Compound; Theory; Distance between the Zr and F atoms of the reacting bond in the first reactant [angstrom]; Mayer bond order (MBO) of the reactive Zr–F bond in the first reactant; q_Hirshfeld(Zr) in the first reactant [e]; Si–H interatomic distance for the bond undergoing reaction in the second reactant [angstrom]; Si-H Mayer BO (reacting bond, reactant 2); Si Hirshfeld charge (reactant 2) [e]
metathesis reaction ZrF4 + SiH(CH3)3 → ZrHF3 + SiF(CH3)3 in the gas phase; ωB97X-D3(BJ); 1.90; 0.92; 1.06; 1.49; 0.94; 0.36